First-principles data

When TaGeP (#129) is calculated with N12, the volume is 15.1 Å³/atom.
We ran PET-OMAD-S (machine-learned potential) on MgRh5 (R32) (at 12 GPa) (remark: without LO-TO splitting) and found that its highest zone-center phonon is 361 cm-1.
When NbW (Cmmm) is calculated with GGA-PBEsol, the transverse speed of sound in a polycrystal is 2.526 km/s and the elastic Debye temperature is 332.3 K.
When PbKCsF6 (#149) is calculated with r2SCAN+rVV10 (remark: doubtful), the hole mass (harmonic mean over directions) is 3.753 m_e.
When TiTaSi4 (#38) is calculated with TM, the volume is 14.2 Å³/atom.
When Ag2Rh3IrCa4 (#8) is calculated with MACE-MPA-0 (machine-learned potential), the bulk modulus is 67 GPa.
We ran r2SCAN meta-GGA on CdBeSe2 (#26) (remark: without LO-TO splitting) and found that its highest zone-center phonon is 513 cm-1.
We ran GFN1-xTB (tight binding) on SnGe8C (#160) and found that its density of states within about 0.2 eV of the Fermi level is 0.181 states/eV per atom.
When ZrAl2O5 (#63) (+1% biaxial strain in the (001) plane) is calculated with GGA-PBEsol, the energy relative to the unstrained cell is 2.095 meV/atom and the mean in-plane stress, positive in tension is 3.000 GPa.
We ran GGA-PBEsol on ReAg8 (I4/mmm) (on the lattice of RePt8) and found that its lowest optical phonon at the zone centre (negative if imaginary) is 118.8 cm⁻¹.
When Al3PAs2 (#44) (+3% biaxial strain in the (001) plane, other dimensions held) is calculated with PET-OMat-S (machine-learned potential), the energy relative to the unstrained cell is 19.47 meV/atom and the mean in-plane stress, positive in tension is 4.319 GPa.
When FeRbSe2 (#15) (+0.8% biaxial strain in the (010) plane) is calculated with MACE-MPA-0 (machine-learned potential), the volume is 29.1 Å³/atom.
We ran GGA-PBEsol on Ta2CN (#38) and found that its density of states within about 0.4 eV of the Fermi level is 0.334 states/eV per atom.
We ran HSE06 hybrid DFT on Ag2ZnSiS2Se2 (Fmm2) and found that its electron effective mass is 0.19 m_e.
We ran r2SCAN meta-GGA on CuZnPtHf (#119) and found that its density of states within about 0.2 eV of the Fermi level is 0.430 states/eV per atom, its mean Fermi velocity is 4.912 10⁵ m/s, its Drude plasma energy (mean over directions) is 4.385 eV, its Drude plasma energy (in the basal plane) is 5.013 eV, its Drude plasma energy (along c) is 2.722 eV and its resistivity times mean free path, ρλ (mean over directions) is 13.83 10⁻¹⁶ Ω m².
We ran r2SCAN+D3(BJ) on SrOCl (#12) (remark: doubtful: it relaxed to a cell whose proportions differ from the given one's by over 8%) and found that its electron effective mass is 1.17 m_e.